Computed values

As measured, ZnTe (phase not stated) has a band gap of 2.26 eV (300 K, direct; zincblende and wurtzite not distinguished). At the r2SCAN0 level, ZnTe [C2/m] shows a computed band gap of 2.62 eV.

According to DFT-LDA, TiNiSb [P63mc, no. 186] has a formation energy of -0.52 eV per atom.

According to r2SCAN meta-GGA, Mg3V2O8 [Cmce, no. 64] has a longest distance from Mg to its first shell of neighbours of 2.144 Å.

At the PET-OMat-S (machine-learned potential) level, AlB4Sb5 [R3m, no. 160] (remark: without LO-TO splitting) shows a highest zone-center phonon of 588 cm⁻¹.

At the PET-OMat-S (machine-learned potential) level, Zn4SSe3 [P3m1, no. 156] shows a lowest optical phonon at the zone centre (negative if imaginary) of 43.56 cm⁻¹.

According to r2SCAN meta-GGA, Zr2Ti2GeSi [P4mm, no. 99] has a lattice constant a of 3.812 Å, a lattice constant c of 7.378 Å, a density of 5.867 g/cm³ and a mean distance to the nearest neighbour of 2.720 Å.

According to DFT (PBEsol), SrCdCu4O6 [Pmm2, no. 25] has a lowest optical phonon at the zone centre (negative if imaginary) of 55.07 cm⁻¹.

According to DFT (PBEsol), Nb3Au2 [I4/mmm, no. 139] (under biaxial strain of -1.2% in the (001) plane) has a density of states within about 0.2 eV of the Fermi level of 0.688 states/eV per atom, an energy relative to the unstrained cell of 4.564 meV/atom and a mean in-plane stress, positive in tension of -3.484 GPa.